Computed values

* Ti12HgSr7O32 (Cm, no. 8): DFT-HSE06 calculated band gap with SOC 4.16 eV, mass per unit volume 4.62 g/cm³, energy relative to the most stable decomposition products 34 meV/atom